formula, space group, method, result
VWPt4, P4/mmm, r2SCAN, Fermi-level DOS including spin-orbit effects 0.65 per eV per atom; SOC-corrected cohesive energy 5.90 eV per atom
Hf3CP2, P-3m1, r2SCAN, Fermi-level DOS including spin-orbit effects 0.30 per eV per atom; SOC-corrected cohesive energy 6.62 eV per atom
potassium cerium uranium sulfide (K2CeUS4), P2/m, r2SCAN+rVV10, Fermi-level DOS including spin-orbit effects 0.08 per eV per atom
Nb3WB4, Pm, r2SCAN, Fermi-level DOS including spin-orbit effects 0.28 per eV per atom; SOC-corrected cohesive energy 7.17 eV per atom
Ta5Cu4Ge4, I4/m, r2SCAN, Fermi-level DOS including spin-orbit effects 0.28 per eV per atom
intermetallic ScTaNi2Pt4, Pmm2, r2SCAN, Fermi-level DOS including spin-orbit effects 0.54 per eV per atom; SOC-corrected cohesive energy 5.91 eV per atom
intermetallic MgHf2Zr, P4mm, r2SCAN, Fermi-level DOS including spin-orbit effects 0.96 per eV per atom; SOC-corrected cohesive energy 4.81 eV per atom
lanthanum magnesium antimonide (LaMg5Sb4), P-3m1, r2SCAN+rVV10, Fermi-level DOS including spin-orbit effects 0.25 per eV per atom
scandium niobium tin carbide (ScNbSnC), P-3m1, r2SCAN, Fermi-level DOS including spin-orbit effects 0.56 per eV per atom
Y6Co2Sn, Immm, r2SCAN, Fermi-level DOS including spin-orbit effects 0.54 per eV per atom
intermetallic Y3Pt4Ga2, C2/m, r2SCAN, Fermi-level DOS including spin-orbit effects 0.62 per eV per atom
intermetallic NiPd2Pt6, C2/m, r2SCAN, Fermi-level DOS including spin-orbit effects 1.23 per eV per atom